First-principles data

According to r²SCAN, Co12Mn2P7 (R-3) has a V/N of 11.4 Å3/atom.

According to r²SCAN, Fe9Sn (P4/mmm) has a heat of formation of 0.09 eV atom⁻¹.

At the r2SCAN+rVV10 level, Ga2TiS5 (P21/m) shows a density ρ of 3.45 g/cm3, an energy above the lowest-energy combination of other phases of 48 meV per atom and a crystal binding energy relative to isolated atoms of 4.33 eV atom⁻¹.

At the GGA-PBEsol level, a VHf4C3As2(0001) slab (P-3m1) shows a surface formation energy of 1.98 J m⁻².

According to r2SCAN+U, NiBe4O5 (Pmn2_1) has a bulk modulus B_0 of 211 GPa.

According to r²SCAN, Co3ZrGe3 (Fmmm) has a density ρ of 8.48 g/cm3, an energy above the lowest-energy combination of other phases of 81 meV per atom, a crystal binding energy relative to isolated atoms of 4.78 eV atom⁻¹ and a total density of states (TDOS) at E_F of 0.45 per eV per atom.

At the r²SCAN level, CoFeTi2Si (Cm) shows a V/N of 13.0 Å3/atom.

At the r2SCAN+rVV10 level, SnPd3O5 (P2/m) shows a magnetic moment of 0.00 μB per atom.